First-principles data

With r2SCAN+rVV10, we obtain for BeCs2Mn2Te4 (space group P4_2/nnm) a largest altermagnetic splitting between spin-up and spin-down bands of 0.66 eV, a mean altermagnetic spin-splitting energy ⟨ΔE⟩ of 0.078 eV and a stabilization energy of the best altermagnetic state over the best non-altermagnetic state of 0.7 meV per magnetic atom.
Calculations on Tl2BrCl (space group Pmn21) with hybrid DFT (HSE06) yield a calculated energy band gap of 3.0 eV.